## Cu<sub>2</sub>C<sub>2</sub>N<sub>2</sub>TeS (Pm, monoclinic)
r2SCAN meta-GGA results
CBM effective mass: 0.63 mₑ

## Ge<sub>3</sub>Si<sub>3</sub>N<sub>8</sub> (P-6, hexagonal), carbon-on-germanium substitution, 1 in every 6 substituted
LAK results
calculated largest eigenvalue gap in the neighborhood of the Fermi level: 3.412 eV
calculated E<sub>gap</sub> (HOMO-LUMO): 3.412 eV